Simulation summary

Task: estimate the scalar-relativistic CCSD(T) result for a two-atom system of uncharged In and Ta in free space (lowest electronic state found, relative to the separate atoms) (remark: not checked against measurements; lacks spin-orbit coupling, which matters here).
Answer: interaction potential at an internuclear distance of 1.8 Å 9.595 eV, interaction potential at an internuclear distance of 2 Å 3.384 eV, interaction potential at an internuclear distance of 2.2 Å 0.620 eV, interaction potential at an internuclear distance of 2.4 Å -0.830 eV and interaction potential at an internuclear distance of 2.6 Å -1.461 eV

Task: estimate the RPBE + transition-state theory with r2SCAN vibrations result for Al5W in P6322 (0.2 at.% excess W) (remark: the same calculation in r2SCAN missed its lab check on diffusion in compounds; a lower path may exist).
Answer: E_a of the formula-unit net-transport diffusivity (not tracer) at 300 °C, ⊥ c 2.55 eV, base-10 logarithm of the in-plane (basal) formula-unit diffusion coefficient for net, non-tracer transport, in cm²/s, at 100 °C -37.3, base-10 logarithm of the in-plane (basal) formula-unit diffusion coefficient for net, non-tracer transport, in cm²/s, at 300 °C -25.3 and base-10 logarithm of the in-plane (basal) formula-unit diffusion coefficient for net, non-tracer transport, in cm²/s, at 400 °C -21.9

Q: What does ωB97M-V//ωB97X-D3(BJ) give for dissociative electron attachment to gas-phase CHFBrI yielding H⁻ and CFBrI (remark: not checked against measurements)?
A: The E_th (thermochemical, 0 K) is 3.30 eV.

Q: What does RPBE//rev-vdW-DF2 give for CO adlayer on the Al/Sc-terminated Al3Sc(111) surface (1.16 nm² cell) (remark: not checked against measurements)?
A: The average adsorption energy per adsorbate at a coverage of 3.4 nm⁻² (negative if bound) is -0.79 eV, the average adsorption energy per adsorbate at a coverage of 5.2 nm⁻² (negative if bound) is -0.68 eV, the average adsorption energy per adsorbate at a coverage of 6.9 nm⁻² (negative if bound) is -0.58 eV, the average adsorption energy per adsorbate at a coverage of 8.6 nm⁻² (negative if bound) is -0.47 eV and the average adsorption energy per adsorbate at a coverage of 10.3 nm⁻² (negative if bound) is -0.40 eV.